Calculated properties

At the HSE06-D3(BJ)//r²SCAN+rVV10 level, the reaction N-H* + Y(MeCp)3 → N-Y(MeCp)2* + MeCpH (first ligand exchange) on β-Si3N4(0001) slab with 6.0 NH2 and 6.0 NH surface sites per nm² (simulation box cross-sectional area: 1.50 nm2) shows an E_LUMO of the reacted slab vs. vacuum (any gas-phase product removed) of -1.38 eV.
According to r²SCAN, normal-density amorphous SiO2 prepared by bond switching with a single Ag interstitial (net charge +2, Fermi energy at midgap, cell average over ground-state sites) (remark: not checked against measurements; the glass is a bond-switching model) has an incorporation energy with respect to bulk Ag of 5.75 eV and a solution energy relative to a free Ag atom of 2.88 eV.
At the HSE06 level, a Si vacancy near the interface of SiO2 on relaxed Si0.25Ge0.75(001) (1.0 Å into the Si0.25Ge0.75 from interface 1, at a site bonded to 1 Ge + 1 O + 2 Si) (remark: one site in one model; a nearby site is lower; a lower state of another sort isn't counted; includes a wider rearrangement of the stack; its rebonding leaves an atom further out short of a bond; this method missed its lab check; includes rebonding) shows an ε_vert(-1→0) − E_VBM(Si0.25Ge0.75) of -0.05 eV, a reorganization energy in the final charge state, q = -1 → 0 of 0.28 eV and a configuration-coordinate difference ΔQ between the 0 and -1 charge states of 14.2 amu^½ Å.
At the r²SCAN ΔSCF on HSE06 geometries level, an O atom (bonded to 3 Al at 1.78 to 1.85 Å; 5.7 Å from the defect's centre; 2.4 Å into the amorphous Al2O3 from the interface) at interstitial O (charge -2; 0.3 Å into the amorphous Al2O3 from the interface) in a stack of amorphous InGaZn4O7 with an amorphous Al2O3 overlayer (remark: atoms' shifts narrowly missed their lab check; one small model of the interface; includes a wider rearrangement of the stack; atoms move off their sites) shows a ΔEB(O 1s) relative to the same atom in the defect-free system of -0.38 eV.
At the r²SCAN on r²SCAN+rVV10 geometries level, a surface O atom (bonded to H and Al, and to Si of the adsorbate; donating an H bond to Cl; 0.2 Å above the adsorbate-free surface's top heavy atom) beside reacted SiH2Cl2 (split into ClH2Si (on O) and Cl (on Al)) on hydroxylated (1-102) surface of α-Al2O3 with OH coverages of 4.1 nm⁻² (terminal) and 4.1 nm⁻² (bridging) (θ = 0.82 nm⁻²) (remark: other products may be lower) shows an initial-state Bader charge of O (no core hole) of -1.55 e and a final-state Bader charge of O, including the core-hole charge of -0.91 e.
At the HSE06 on r²SCAN geometries level, a Zn atom (bonded to 4 O; 2.83 Å from the defect) at an O vacancy (charge 0; the missing O was bonded to 2 In and 1 Zn; nearest metals In at 2.0 Å, In at 2.1 Å, Zn at 2.6 Å, Zn at 2.8 Å and Zn at 3.4 Å) in amorphous In-Zn-O with In:Zn = 1:3 (remark: such values missed their lab check; a learned potential made the glass; it may ionize in a larger cell) shows a ⁶⁷Zn quadrupolar coupling constant C_Q of 44.6 MHz.
At the rev-vdW-DF2 level, the band of the Si-O stretch of OH bonded to Si (3 modes per cell) at the reacting site before the step O-H* + HfCl4 → O-HfCl3* + HCl on (2×1)-reconstructed Si(100) surface with each dimer capped by one OH and one H and all OH on the same side of the row (computational cell 1.2 nm² in area) (remark: not checked against measurements) shows a per-cell infrared absorption intensity for light polarized normal to the surface of 170 km/mol.
According to RPBE ΔSCF on r²SCAN+rVV10 geometries, a C atom (in C4H10AlO; bonded to 3 H and C; one of 2 alike) of the adsorbed product of the step N-H* + AlMe2(OiPr) → N-AlMe(OiPr)* + CH4 on (111) face of TiN with NH filling all positions of the missing next nitrogen layer (θ = 1.08 nm⁻²) (remark: not checked against measurements; an idealized termination; the product may have lower forms; the hole is probably overscreened in this small cell) has a core-level C 1s binding-energy shift (relative to C bonded to 3 H and C in gaseous AlMe2(OiPr), after adding the adsorbate-free surface's work function) of -2.02 eV.
At the HSE06 on r²SCAN geometries level, an O atom (bonded to 2 Ga and 1 Zn; 3.74 Å from the defect) at an O vacancy (charge +2; the missing O was bonded to 3 Ga; nearest metals Ga at 1.8 Å, Ga at 2.4 Å, Ga at 2.6 Å, Ga at 2.9 Å and Ga at 3.3 Å) in amorphous Ga-Zn-O with Ga:Zn = 5:1 (remark: such values missed their lab check; a learned potential made the glass; includes a lasting rearrangement of the glass) shows a ¹⁷O quadrupolar coupling constant C_Q of 5.71 MHz.
At the HSE06 ΔSCF on r²SCAN+rVV10 geometries level, an N atom (in C10H26MoN3O; bonded to H, C and Mo) of the adsorbed product of the step O-Mo(NtBu)2(NMe2)* + H2O → O-Mo(NtBu)(NHtBu)(NMe2)(OH)* (earlier: Mo(NtBu)2(NMe2)2 binds at O-H and loses NMe2 as HNMe2) on α-cristobalite SiO2(101) with 4.9 Q³ silanols/nm² (θ = 0.61 nm⁻²) (remark: not checked against measurements; the product may have lower forms) shows a core-level N 1s binding-energy shift (relative to N bonded to C and Mo in gaseous Mo(NtBu)2(NMe2)2) of 1.62 eV.
At the r²SCAN level, an O-vacancy defect with H and F added, near the a-HfO2/a-SiO2 heterointerface (0.3 Å into the a-HfO2 from interface 1) (remark: one site in one model; a lower structure may be missing; not checked against measurements) shows a binding energy (positive if bound) w.r.t. free H and F atoms, total charge +2 before and after of 7.94 eV, an Eb relative to isolated H and F atoms (positive if bound), EF at the valence-band maximum of a-HfO2 of 7.94 eV and an Eb(H + F), free-atom reference, positive if bound, EF = E_VBM + Eg/2 of amorphous HfO2 of 8.16 eV.
According to RPBE//rev-vdW-DF2, the reaction Al(N(CH3)2)2(iPr-amd)* → Al(N(CH3)2)(iPr-amd)* + N(CH3)2* on Al-terminated Ni2Al3(10-11) (iPr-amd: N,N'-diisopropylacetamidinate) has an activation energy from the adsorbed reactant of 0.35 eV and an ETS relative to the gas-phase reactant of 0.12 eV.
At the optB88-vdW//rev-vdW-DF2 level, the reaction MoCp(CO)2(NO)* → Mo(cyclo[CCHCHCHCH])(CO)2(NO)* + H* on Mo(321) precovered with 1.8 (Cp) per nm² (1.67 nm² cell) (remark: the same calculation in rev-vdW-DF2 missed its lab check on clean surfaces' barriers) shows an ETS relative to the gas-phase reactant of -4.35 eV and a change in apparent activation energy relative to the clean surface, both measured from the gas phase of 0.39 eV.
At the r²SCAN+rVV10 level, a free-standing wurtzite (P6_3mc) AlN(0001) slab with 6 cation layers (2×2 cell, with 1 × (Cl⁻ added on the positive face and H⁺ added on the negative face) per 33 Å² cell, faces named by its polarization as cut) (remark: not checked against measurements; the film left that phase as it relaxed, and what it became depends on the search) shows a surface excess energy per unit area relative to the parent crystal and gaseous HCl at 0 K, averaged over both sides of 1.780 J m-2 and an E − E(bulk P63mc wurtzite + free HCl) at 0 K of 308.5 meV per cation.
According to harmonic transition-state theory on RPBE//rev-vdW-DF2, loss of one N(CH3)2 ligand from adsorbed Ti(N(CH3)2)4 to give adsorbed Ti(N(CH3)2)3 and adsorbed N(CH3)2 on Si-terminated TiSi2(111) in the C54 structure, carrying 5.5 I per nm² (slab area 1.82 × 10⁻¹⁴ cm² per cell) (remark: the barrier may be too high, as the path starts above the reactants' lowest state; the layer rearranges into a higher form than its reference, and a lower one may exist; may be too fast, as any rise to the separated fragments isn't counted; the reactant is unbound in this method, so this means little) has a lg(k_fwd/s⁻¹) at 200 °C of -0.8, a lg(k_fwd/s⁻¹) at 300 °C of 1.1 and a lg(k_fwd/s⁻¹) at 400 °C of 2.4.
At the rev-vdW-DF2//r²SCAN+rVV10 level, the etch step CF4(g) → CF3 (on 2 Ru) + F (on 1 Al and 1 Ru) (CF4 breaking its C-F bond) on pristine RuAl(110) surface (periodic surface cell, 1.00 nm² in area) (remark: not checked against measurements; its electronic state is in doubt; r2SCAN+rVV10's magnetism here may be an artefact) shows a reaction barrier with respect to the adsorbed reactant of 1.37 eV, an energy of the transition state relative to the isolated reactants of 1.23 eV, a reverse activation energy of 2.42 eV and an overall barrier (largest rise from any state to a later one) of 1.37 eV.
At the ωB97M-V//ωB97X-D3(BJ) level, the gas-phase ligand exchange Sb(N(CH3)2)3 + Zn(C2H5)2 → Sb(N(CH3)2)2(C2H5) + Zn(N(CH3)2)(C2H5) shows an Eckart transmission coefficient for the highest-energy transition state at 100 °C of 1, an Eckart transmission coefficient for the highest-energy transition state at 200 °C of 1, an Eckart transmission coefficient for the highest-energy transition state at 300 °C of 1 and an Eckart transmission coefficient for the highest-energy transition state at 400 °C of 1.
At the HSE06 level, the V_N-Cd_Ga associate in gallium nitride (charge +1, spin 1/2, about Cs symmetry, nucleus: Ga with 4 N at 1.93 to 1.99 Å, 6.23 Å from the atom with the most spin, mean of 2 alike) (remark: this charge is never the stable one; rough, as it's sensitive to the k-mesh; the isotropic part lacks core polarization) shows a gallium-69 contact hyperfine constant of 21.8 MHz and an axial hyperfine coupling constant b of ⁶⁹Ga (with A∥ = a + 2b) of 1.43 MHz.
At the r²SCAN-D4//ωB97X-D3(BJ) level, the gas-phase protolysis RuCp2 + CH3CH2OH → Ru(CH3CH2O)Cp + CpH (remark: the same calculation in ωB97M-V missed its lab check on transition metals' reaction enthalpies) shows an enthalpy of reaction at 298 K of 233.0 kJ mol⁻¹.
At the HSE06 on r²SCAN geometries level, an O atom (bonded to 1 In and 2 Ga; 2.69 Å from the defect) (the higher in coupling of 2 such) at an O vacancy holding one H (charge +1; as H on metal; the missing O was bonded to 3 Ga; nearest metals Ga at 1.9 Å, Ga at 2.3 Å, Ga at 2.7 Å, Ga at 2.9 Å and Ga at 2.9 Å) in amorphous In-Ga-O with In:Ga = 1:2 (remark: such values missed their lab check; a learned potential made the glass) shows a ¹⁷O quadrupolar coupling constant C_Q of 4.46 MHz.
According to r²SCAN+rVV10, a gain peak (mostly the O-H stretch of hydrogen-bonded OH bonded to Ga and In) in the infrared difference spectrum (after less before, reacting groups only, field normal to the surface, 20 cm-1 line width) of the step O-GaMe2* + H2O → O-GaMe(OH)* + CH4 (earlier: GaMe3 binds at O-H and loses Me as CH4) on amorphous InGaZnO4 with 6.9 OH per nm² (1.2 nm² cell) (remark: not checked against measurements; one small patch, and a learned potential made the glass; the product may have lower forms) has an increase in IIR per cell, reported as one line of the same peak amplitude of 5.3 km/mol.
At the PBEsol on r²SCAN geometries level, a Zn_N center in Nb4N3 (I4/mmm, No. 139) (most favorable crystallographically distinct site) (remark: not checked against measurements) shows a dissolution energy of Zn with bulk Zn and N2 as reference states of 6.53 eV.
At the G0W0 from r²SCAN + r²SCAN relaxation energies level, an Ir_Sc center in cubic scandium oxide (site 8a, first coordination shell 6 × O, average site–O distance 2.12 Å) (remark: spin-orbit coupling matters here, and is left out; less sure for a partly filled d or f shell; an unsure finite-size correction; the host's gap may be too narrow; not converged with the cell's size; not checked against measurements) shows a transition level ε(3−/4−) measured from the VBM of 5.09 eV.
At the ωB97M-V/C-PCM//B3LYP-D4 level, the aqueous cleavage of the Si-N bond of Si(SiH3)3-NHSiH3 (a cluster model of silicon-rich nitride) by F⁻ (3 further explicit waters, etchant at 1 mol/L, associative path) (remark: this method missed its lab check; the change with temperature is unreliable; the vibrations don't confirm a saddle; ωB97M-V's Si-N barriers are far below those from measured etch rates) shows a log10(k_Eyring/s⁻¹) per bond at 80 °C with 1 mol/L etchant of -0.5.